Calculated properties

Sn7Sb (space group I-42m) by DFT-LDA -> formation energy 0.06 eV/atom
ordered In0.25Ga0.75N (space group Amm2) by PET-OMAD-S+D3(BJ) (machine-learned potential) -> formation energy -0.47 eV/atom
CuAl6Si2 (space group P-62m) by DFT (PBEsol) -> formation energy -0.02 eV/atom
Rb2SeI6 (space group Fm-3m) by r2SCAN+D3(BJ) (remark: doubtful: it includes the strain energy of another functional's geometry) -> formation energy -1.04 eV/atom
CuAl3N2S2 (space group P-4m2) by optB88-vdW (remark: doubtful: it includes the strain energy of another functional's geometry) -> formation energy -1.18 eV/atom
ordered CaTe0.25Se0.75 (space group Pm-3m) by DFT (PBEsol) -> formation energy -1.91 eV/atom
CdAlInGeSbAs3 (space group P1) by OFR2 -> formation energy -0.21 eV/atom
Zr4CuGa (space group I422) by hybrid DFT (HSE06) (remark: doubtful: it includes the strain energy of another functional's geometry) -> formation energy -0.28 eV/atom
Mg2CdZnS4 (space group R3m) by r2SCAN+D3(BJ) (remark: doubtful: it includes the strain energy of another functional's geometry) -> formation energy -1.26 eV/atom
Pb3SnO6 (space group R-3) by r2SCAN+rVV10 -> formation energy -1.37 eV/atom
Ge2S3 (space group R-3) by DFT (r2SCAN) (remark: doubtful: it includes the strain energy of another functional's geometry) -> formation energy -0.14 eV/atom
SrGeN2 (space group I-42d) by SevenNet-l3i5 (machine-learned potential) -> formation energy -0.58 eV/atom